In2AlGaSe4 (Pm) by HSE03 (remark: doubtful: it includes the strain energy of another functional's geometry) -> enthalpy of mixing ΔH_mix from the Pmn21 end members InGaSe₂ and InAlSe₂ 1.923 meV per atom